First-principles data

| Crystal | Case | Theory | Remark | QCC C_Q for Zn-67 [MHz] | EFG tensor asymmetry |
|---|---|---|---|---|---|
| amorphous InGaZnO₄ (a-InGaZnO₄) | Zn atom (with a share of the trapped electrons; neighbours O at 2.02, 2.05 and 2.09 Å; nearest metal Ga at 2.38 Å; 1.51 Å from the defect) at an O vacancy (charge 0; the missing O was bonded to 1 In, 1 Ga and 2 Zn; nearest metals Zn at 1.5 Å, Ga at 2.0 Å, Zn at 2.3 Å, In at 2.9 Å and Ga at 3.3 Å) | DFT-r2SCAN | such values missed their lab check; a learned potential made the glass; the sign means little, as η is near 1 | 19.8 | 0.84 |